DFT results

* monolayer PtSe$_{2}$ on monolayer SnS$_{2}$ in antiparallel AbC AcB stacking, sites lettered from the bottom, anions in capitals, strained to a common lattice: HSE06 on r2SCAN+rVV10 geometries (remark: not checked against measurements) valence-band maximum (VBM) at Γ vs. vacuum above the slab -6.057 eV, contribution of layer 1 from the bottom to the valence band maximum 0.00 %, contribution of layer 2 from the bottom to the valence band maximum 100 %, conduction band edge at M with respect to the vacuum level above the slab -4.944 eV, fraction of the CBM probability density in layer 1 from the bottom 96 %, fraction of the CBM probability density in layer 2 from the bottom 4 %
* clean copper (111) surface, tetrakis(dimethylamido)hafnium adsorbed on a full inhibitor layer of acetic acid (bound by AcOH → C2H3O2* + ½ H2; 6.7 per nm²), less one molecule per cell,, 1.48 nm² cell: r2SCAN+rVV10 shortest hydrogen–oxygen distance, from the molecule to an inhibitor 2.33 Å, height of the precursor's Hf relative to the undisturbed layer's topmost non-H atom 2.4 Å, Q$_{Bader}$(adsorbate) 0.02 e
* NiCp2 adsorbed on fluorinated monoclinic HfO2(-111), with 18.3 F per nm², coverage 0.76 per nm², intact: rev-vdW-DF2//r2SCAN+rVV10 (remark: not checked against measurements; the surface is metastable, as it has a lower form; a bond of the surface opens) adsorption energy, defined as E(adsorbate/surface) − E(surface) − E(free adsorbate) -0.55 eV
* Pca2_1 Hf$_{0.5}$Zr$_{0.5}$O$_{2}$ (011) slab in vacuum (6 cation layers), polar axis c, Hf and Zr in alternate planes, bare: HSE06 on r2SCAN+rVV10 geometries (remark: not checked against measurements; it may have no barrier to the lower form; only metastable; the k-mesh can miss a band edge) ionisation energy E$_{I}$ on the P+ side 6.31 eV, ionisation energy I of the surface with negative bound charge 7.07 eV, EA of the positively polarized surface 1.89 eV, EA of the negatively polarized surface 2.64 eV, calculated E$_{g}$ (counting any surface states) 4.43 eV
* transition state in the aqueous oxidation of the Si-Si bond of SiH(SiH3)2-SiH3 (a cluster model of silicon) by H2O2 with H3O⁺, 3 further explicit waters, etchant at 1 mol/L, its parts already together, one-step oxidation; at this point: 2 Si-O bonds form, Si-Si breaks, O-O breaks and 2 H transfers: B3LYP-D4/C-PCM internuclear distance of the scissile Si–Si bond to the leaving group 2.458 Å, imag. freq. (abs. value) 610 cm⁻¹, Si···O distance for the bond being formed 2.632 Å, bond angle between the attacking and departing groups 50 degrees
* amorphous indium gallium oxide (3:1 In:Ga) with one O replaced by N, at an O site originally bonded to In at 2.13 Å, In at 2.21 Å, In at 2.31 Å, In at 2.64 Å: HSE06 (remark: a learned potential made the glass; not checked against measurements, and a related check on crystals missed; a single hole may be bound too weakly; one site in one model) E$_{c}$ − ε(+/0) 0.77 eV, E$_{c}$ − ε(0/-) 0.21 eV, ε(+/0) − E$_{v}$ 1.52 eV, ε(0/-) − E$_{v}$ 2.08 eV
* amorphous SiO$_{2}$ with a methylated surface, used as a model of SiOCH, having 2.8 Si-CH$_{3}$ and 1.4 OH per square nanometer, reaction O-H* + Ru(cymene)(chd) → O-Ru(chd)(cymene·H)* (Ru(cymene)(chd) = (1,3-cyclohexadiene)(p-cymene)ruthenium) at a full inhibitor layer of bis(dimethylamino)dimethylsilane (bound by SiMe2(NMe2)2 + H* → SiC4H12N* + C2H7N; 0.7 per nm²), 1.45 nm² cell, gas at 10 Pa: transition-state theory on ωB97M-V//r2SCAN+rVV10 (remark: not checked against measurements; an unconfirmed saddle; one patch of a glass that a learned potential made; the product can fall back, so it assumes a further step that takes 1 s; the slab may have a lower form; with estimated vibrations) log10(net TOF / s⁻¹) at 150 °C, without competing reactions -19.7, log10(net TOF / s⁻¹) at 250 °C, without competing reactions -19.0, log10(net TOF / s⁻¹) at 350 °C, without competing reactions -18.6
* a 5-layer stack of InSe in AbbA BccB CaaC AbbA BccB stacking, sites lettered from the bottom, anions in capitals: r2SCAN+rVV10 (remark: not checked against measurements) difference in mean electrostatic potential at the atomic sites (layer 2 minus layer 1, counted from the bottom) 13.6 mV, upward e⁻ transfer (layer 1 → layer 2) 0.19 ×10¹² cm⁻², difference in mean electrostatic potential at the atomic sites (layer 3 minus layer 2, counted from the bottom) 0.7 mV, upward e⁻ transfer (layer 2 → layer 3) 0.28 ×10¹² cm⁻², difference in mean electrostatic potential at the atomic sites (layer 4 minus layer 3, counted from the bottom) -1.5 mV, upward e⁻ transfer (layer 3 → layer 4) 0.30 ×10¹² cm⁻²
* alpha-GaN, Ga vacancy defect, net spin 0 μB at charge +1 and 1 μB at charge 0, in a metastable form at charge 0: HSE06 (remark: the spin is unsure; may be a broken-symmetry spin state; such barriers missed their lab check, and real ones can be far lower) Marcus hole-capture barrier, q = 0 0.03 eV
* otherwise H-covered Ge(001)-2×1, strained by +1.5% in its plane, reaction Cl* + H* → HCl(g) (recombinative desorption) at neighbouring atoms of two dimers in one row (Ge-Cl and Ge-H), 2.64 nm² cell: r2SCAN+rVV10 (remark: this method missed its lab check on barriers; no saddle was found) reaction barrier 2.36 eV
* atomic H adsorbed on bare bixbyite Y2O3(111), coverage 0.52 per nm²: r2SCAN+rVV10 surface distortion energy 1.20 eV, adsorbate-surface interaction energy E$_{int}$ at the adsorbed geometry -3.25 eV, nonlocal vdW term of the adsorption energy -0.09 eV, zero-point vibrational energy difference upon adsorption 0.30 eV, highest harmonic vibrational frequency of the adsorbate 3714 cm⁻¹
* H_ads on free-standing monolayer penta-PdS$_{2}$: rev-vdW-DF2 favoured charge state q for E$_{F}$ in the middle of the gap 0.00 e
* an O vacancy near the interface of orthorhombic Hf0.5Zr0.5O2(100) on amorphous SiO2, 1.8 Å into the amorphous SiO2 from interface 1, total charge +1, reaction: Si-H-Si → Si-Si + H on a nearby anion: HSE06 + transition-state theory with a kT/h prefactor (remark: one path at one site in one model; not checked against measurements) log10 of the zero-point-energy-corrected forward reaction frequency in Hz (s⁻¹) at 125 °C -7.2, log10 of the zero-point-energy-corrected forward reaction frequency in Hz (s⁻¹) at 400 °C 1.2, log10 of the ZPE-corrected reverse rate constant in s⁻¹ at 125 °C -30.0, log10 of the ZPE-corrected reverse rate constant in s⁻¹ at 400 °C -12.3
* electron-attachment-induced SiH$_{3}$ loss from gas-phase Sc(SiH$_{3}$)$_{3}$ giving Sc(SiH$_{3}$)$_{2}$⁻: CCSD(T)//ωB97X-D3(BJ) (remark: not checked against measurements; a ground state's spin is unsure) thermodynamic threshold (T = 0 K) 0.87 eV
* a free-standing (0001) film of 8 cation layers cut from α (corundum, R-3c) Al2O3, indexed on a 4.8 × 4.8 × 13.0 Å cell, with 1 × (O replaced by 2 F) on each face per 20 Å² cell: r2SCAN+rVV10 (remark: not checked against measurements) average bond length in cation layer 1 from the surface (averaged over both surfaces) 1.806 Å, average bond length in cation layer 2 from the surface (averaged over both surfaces) 1.898 Å, average bond length in cation layer 3 from the surface (averaged over both surfaces) 1.899 Å, average bond length in cation layer 4 from the surface (averaged over both surfaces) 1.898 Å
* wurtzite Ga0.75Sc0.25N with Al on 25% of the cation sites, stress-free, one quasi-random Ga24Sc12Al12N48 cell: r2SCAN+rVV10 cell parameter a 3.252 Å, lattice parameter c 5.129 Å